Calculations on MoAlSi (I4mm) with r²SCAN yield a mean atomic volume of 14 Å3/atom.

Calculations on a Li4Cr5F30(001) slab (P-1) with r2SCAN+U+rVV10 yield an E_surf of 0.2 J/m².

With the study of a defect (r2SCAN, against HSE06's band edges), we obtain for an interstitial hydrogen atom (H_i) in Cu2BeSiTe4 (I-4) a defect formation energy at mid-gap under the most favorable growth conditions of 1.67 eV.

With r2SCAN+rVV10, we obtain for CdAl (P-3m1) an enthalpy of formation of 0.0 eV/atom.

With r²SCAN, we obtain for the (20-1) surface of Zn23N16 (P1) an E_surf of 1.0 J/m².

Calculations on a neutral vacancy on the nitrogen sublattice (V_N) in Y2Zr3N6 (C2/m) with r²SCAN yield a vacancy-induced Δμ_tot of 0.00 μB.

With r²SCAN, we obtain for an α-quartz-type GaAsO4(01-12) slab an IP of 8.2 eV.

Calculations on DyGaO3 (Ia-3) with r²SCAN yield a mean atomic volume of 12 Å3/atom.